Calculated properties

Within r2SCAN, trigonal ZnRbSbCl6 in P312, trigonal is found to have an effective mass of electrons of 1.32 m0. monoclinic ordered CaI1.25Cl0.75 in Cm, monoclinic was studied in r2SCAN+rVV10 (remark: doubtful), where its effective mass of electrons equals 1.01 m0.